Simulation summary

At the optB86b-vdW level, TaSe2 in R-3m shows an energy of formation of -0.77 eV/atom. According to HSE06, orthorhombic Mn5TiO12 in No. 65 has an energy of formation of -1.88 eV/atom.